| Crystal | Space group | Case | Functional | Result |
|---|---|---|---|---|
| Al3AsIn4N6 | R3m | - | DFT-r2SCAN | formation energy per atom -0.46 eV per atom |
| GaHf2N | P6_3/mmc | - | DFT-PBEsol | near-Fermi-level density of states (DOS, window half-width ≈ 0.2 eV) 0.296 states/eV per atom |
| Ti4RuPd | P4/mmm | -2% biaxial strain in the (001) plane | DFT-r2SCAN | mean atomic volume 15.2 Å3/atom |
| Ca3S2Se | P-3m1 | - | DFT-r2SCAN | CBM effective mass 0.42 m_0 |
| Pt2S2SeTe | P3m1 | - | r2SCAN+rVV10 | near-Fermi-level density of states (DOS, window half-width ≈ 0.2 eV) 0.184 states/eV per atom |
| TiSi5C6 | R3 | - | DFT-PBEsol | lowest Γ-point phonon frequency excluding acoustic modes (imaginary reported as negative) 201.6 cm-1; one-third of the trace of the high-frequency dielectric tensor 9.171; orientationally averaged refractive index in the long-wavelength limit 3.028; ne − no 0.091 |
| Ni5Ta | Cmmm | - | DFT-HSE06 | near-Fermi-level density of states (DOS, window half-width ≈ 0.2 eV) 0.440 states/eV per atom |
| N2TaV | P-6 | - | DFT-r2SCAN | mean atomic volume 10.5 Å3/atom |
| BeCd2S8Zn5 | R3m | - | DFT-PBEsol | Debye temperature (elastic) 322.1 K |
| RbIBr2 | R-3m | on the lattice of CsIBr2 | DFT-HSE06 | computed VBM–CBM gap 2.96 eV |
| AgGa2La | R-3m | - | DFT-HSE06 | bulk modulus 69 GPa |
| F6ScTl | R-3 | - | TM | mean atomic volume 14.2 Å3/atom |